First-principles data

## a free-standing (100) film of 6 cation layers cut from polar orthorhombic (Pca21) ZrO2, polar axis c, 1×2 cell, bare, doped with 1 Ca for Zr and 1 O vacancy per 51 Å² cell, dopants in the outermost cation layer
one-shot HSE06 on r2SCAN+rVV10 orbitals and geometries results
remark: the same calculation in r2SCAN+rVV10 missed its lab check; the doped film is only metastable; the doped film is only metastable with the dopants in the middle; includes a rearrangement of a face with the dopants in the middle
segregation energy from the film's middle (negative if favorable): -1.143 eV per Ca